Calculated properties

With DFT-PBEsol, we obtain for a (101̄0)-oriented PbSi₅C₆ surface (P31m, #157) (9.6 Å thick layer) a CBM depth below vacuum of 4.49 eV. Calculations on a two-dimensional crystal of In₃Ga₃Se₂Te₄ (Cm, #8) (thickness 1 layer) with r2SCAN+D3(BJ) (remark: doubtful) yield a CBM depth below vacuum of 3.86 eV. With PBE0+D4, we obtain for the (11-20) surface of InGaZnO4 (R3m) (8.4 Å film) (remark: doubtful: the cell's symmetry or starting geometry may have kept it from a lower structure) a CBM depth below vacuum of 3.92 eV. With HSE06@PBE, we obtain for a (1 0 0)-oriented GaB₂N₃ surface (Imm2, #44) (8.2 Å thick layer) a CBM depth below vacuum of 3.24 eV. Calculations on a (0 0 1)-oriented ScAlN₂ surface (I4₁/amd, #141) (8.4 Å thick layer) with DFT-PBEsol yield a CBM depth below vacuum of 2.61 eV. Calculations on the (11-20) surface of CdHfO3 (R3c) (11.0 Å film) with DFT-r2SCAN yield a CBM depth below vacuum of 3.76 eV. With DFT-PBEsol, we obtain for a (1 1 0)-oriented AlAs surface (12.2 Å thick layer) a CBM depth below vacuum of 4.45 eV. Experimentally, AlAs (F-43m) has an electron affinity of 3.5 eV (300 K). Calculations on a two-dimensional crystal of ZrTiP₂Cl₂ (Pm, #6) (2-layer) with DFT (LDA) (remark: doubtful) yield a CBM depth below vacuum of 5.28 eV.